{"formula": "Ge3Si", "sg": "P-4m2", "xc": "HSE06", "theoretical min. direct gap [eV]": 1.259}
{"formula": "SrGaAlSe₄", "sg": "P4/nbm", "xc": "r²SCAN", "lattice constant a [Å]": 7.807, "c-axis length [Å]": 6.227, "volumetric mass density [g/cm^3]": 4.377, "average nearest-neighbor distance [Å]": 2.528}
{"formula": "FeB", "sg": "Cmcm", "case": "+4.5% shear strain between [100] and [001]", "xc": "HSE06", "remark": "doubtful: the cells may be in different spin or electronic states, so their differences needn't come from the stated change; without LO-TO splitting", "maximum zone-center phonon frequency (no LO-TO splitting) [cm^-1]": 902}
{"formula": "Zn4As2IBr", "sg": "I-4", "case": "+0.8% biaxial strain in the (100) plane", "xc": "GW (G0W0 from HSE06)", "theoretical min. direct gap [eV]": 2.578}